Calculated properties

| compound | symmetry | system | functional | remark | result | measured |
|---|---|---|---|---|---|---|
| AgMnSnS4 | Imma | (001) facet, Ag termination above 2 S, from the bulk band edges | DFT-HSE06 | - | ionization potential 6.00 eV | - |
| Ga-1212 (Sr2YCu2GaO7) | - | (411) facet, Sr termination above Cu2O4 (out of Cu2O5) and Y2O, from the bulk band edges | DFT-r2SCAN | - | electron affinity (EA) 4.06 eV | - |
| iron trigallide | P42/mnm | gallium vacancy (VGa), 4c site (0, 0.5, 0), most favorable growth conditions for this defect | r2SCAN with HSE06 band edges | - | E_f(q = +3, EF = E_VBM) 0.33 eV; E_f(q = +2, EF = E_VBM) 0.71 eV | - |
| TmRhSn | P-62m | (11-20) facet, 2 Tm termination above Sn | DFT-r2SCAN | - | work function 3.48 eV | - |
| calcium triphosphide | P-1 | - | DFT-r2SCAN | - | shortest P–P distance 2.18 Å; nearest-neighbour Ca–P distance 2.91 Å | - |
| MgMnV(PO4)2F2 | P-1 | (010) facet, O termination above F | DFT-r2SCAN | - | work function 5.18 eV | - |
| germanium disulphide | P42/nmc | - | r2SCAN+rVV10 | - | energy above the convex hull 26 meV per atom; cohesive energy 3.78 eV/atom; ρ 3.42 g/cm^3 | GeS2 (orthorhombic, Fdd2): density 2.94 g/cm³ (single crystal); GeS2 (phase not stated): cohesive energy 3.63 eV per atom (heats of formation) |
| CaCu2S2 | P-3m1 | sulfur self-interstitial (S_i) | r2SCAN with HSE06 band edges | further charges may be stable | emission FWHM at 300 K for hole capture in charge state -2 0.30 eV | - |